hydroxylated (101) face of α-cristobalite SiO2 with 4.9 OH nm⁻² present as single silanols, band of the C-C stretch of CH bonded to two C and Ru (mixed with the bend of CH bonded to two C and Ru; scissor of CH2 bonded to C and Ru; one mode per cell) at the reacting site after the step O-H* + Ru(EtCp)(dmpd) → O-Ru(dmpd)* + EtCpH (dmpd = 2,4-dimethylpentadienyl), in-plane cell area of 1.6 nm² by rev-vdW-DF2 (remark: the product may have lower forms) => mean bond distance of the stretching bonds 1.435 angstrom